Calculated properties

Crystal	Space group	Theory	Result
Li3Zn2Be8B3O16	P-4	r2SCAN	shear modulus 119 GPa; Young's modulus 298 GPa
SnF4 (001) grown on MoSe2 (0001), fit 2	-	r²SCAN+rVV10 with HSE06 band edges	valence offset (film less substrate) -5.12 eV; conduction offset (film less substrate) -0.975 eV
KF (100) grown on AlP (110)	-	r²SCAN+rVV10 with HSE06 band edges	valence offset (film less substrate) -4.80 eV; conduction offset (film less substrate) 1.34 eV
I4/mmm Ca4P2O(001) on P42/mnm SnO2(100)	-	r²SCAN+rVV10	work of separation 0.991 J/m²; shortest distance across 2.28 Å; interface dipole -2.06 eV
PdGa (111) with a TaS2 (0001) overlayer, fit 2	-	r²SCAN+rVV10	work of separation 1.38 J/m²; shortest distance across 2.26 Å
ZnIn2Se4 (100) with a CaS (100) overlayer	-	r²SCAN+rVV10	work of separation 0.278 J/m²; shortest distance across 3.26 Å; interface dipole -0.367 eV
SrCuAs (11-20) with a MgI2 (0001) overlayer	-	r²SCAN+rVV10	work of separation 0.279 J/m²; shortest distance across 3.79 Å; interface dipole -0.395 eV
Si1−xGex (x = 0.9375)/Si1−xGex (x = 0.5625) heterostructure, coherently strained to (001)-oriented Si0.25Ge0.75	-	HSE06 + spin-orbit coupling	electron barrier from the first layer into the second -0.239 eV; hole barrier from the first layer into the second 0.315 eV; calculated first layer's gap 0.778 eV; calculated second layer's gap 0.855 eV